Simulation summary

Ga2PAs (Pmm2) by HSE06@PBE -> calculated band gap 1.8 eV; vs experimental value: GaP0.5As0.5 (alloy, F-43m): band gap 2.05 eV